Computed values

CrMn2GaN (P42/mmc)
functional: DFT (LDA)
E_f: -0.5 eV atom⁻¹

Ni3Cr4KO12 (#204)
functional: PBE+U
E_f: -1.7 eV atom⁻¹

ordered In0.625Ga0.375Se (#156)
functional: rev-vdW-DF2
E_f: -0.5 eV atom⁻¹

AlIn5N3Sb3 (#6)
functional: DFT-PBE
E_f: 0.1 eV atom⁻¹

GeInSbTe4 (#119)
functional: PET-OMat-S (machine-learned potential)
E_f: -0.1 eV atom⁻¹

TiCrAgS4 (#10)
functional: DFT-PBEsol
E_f: -0.9 eV atom⁻¹

Co4Rh3Al7 (P3m1)
functional: SevenNet-l3i5 (machine-learned potential)
E_f: -0.2 eV atom⁻¹

BaAuBi (P63/mmc)
functional: PBEsol+D3(BJ)
remark: doubtful: it includes the strain energy of another functional's geometry
E_f: -0.8 eV atom⁻¹